Crystal; Space group; System; Functional; Remark; Relaxed interlayer spacing d_1,2 (layers numbered from the top) [Å]; Relaxed interlayer spacing d_2,3 (layers numbered from the top) [Å]; Relaxed interlayer spacing d_3,4 (layers numbered from the top) [Å]
TaN; No. 225; isolated 0.88 nm thick (100) slab, thickness of 4 atomic planes; DFT-r2SCAN; -; 2.225; 2.284; 2.225
MoSi₂; No. 139; isolated 2.94 nm thick (110) slab, 13-atomic-layer slab, ordered N adsorption on the top side at a coverage of 5.6 × 10¹⁴ atoms/cm²; DFT-r2SCAN; -; 2.218; 2.274; 2.265
Cu₂Al₃; No. 164; isolated 1.23 nm thick (11-20) slab, thickness of 6 atomic planes; DFT-r2SCAN; -; 2.084; 2.084; 2.080
TiSi₂; No. 63; isolated 1.14 nm thick (110) slab, 20-layer slab, Si-terminated on both sides, outermost Si–Si interlayer spacing 0.40 Å before relaxation; DFT-r2SCAN; -; 0.316; 0.778; 0.471
Pt₂Al₃; No. 164; isolated 3.11 nm thick (0001) slab, 30-atomic-layer slab, Al-terminated on both sides, unrelaxed spacing of 0.97 Å to the subsurface Pt layer; DFT-r2SCAN; -; 0.825; 0.812; 0.983
Al₃Zr; No. 139; isolated 5.38 nm thick (001) slab, D0₂₃ structure, symmetric Al-terminated slab of 37 layers, cut 2.14 Å above the next layer containing both Al and Zr; DFT-r2SCAN; -; 2.088; 0.054; 2.062
Re; No. 194; isolated 0.89 nm thick (0001) slab, thickness of 4 atomic planes; DFT-r2SCAN; -; 2.082; 2.339; 2.082
Ru; P63/mmc; free-standing 2.99 nm thick (0001) film, 14 atomic layers, with 7.9 H atoms/nm² adsorbed in an ordered layer on the top face; DFT-r2SCAN; -; 2.077; 2.130; 2.151
NbP; No. 109; isolated 0.66 nm thick (112) slab, non-symmetric slab, 6 layers of atoms, niobium-terminated upper face decorated with ordered fluorine adatoms at an areal density of 3.4 nm⁻²; DFT-r2SCAN; magnetic here, unlike the bulk, perhaps spuriously; 0.197; 1.910; 0.355